Sb4Se4BrCl3 (P3m1); r2SCAN (remark: doubtful: it includes the strain energy of another functional's geometry); E_mix (ref. SbSeCl and SbSeBr, both P3m1): 0.203 meV per atom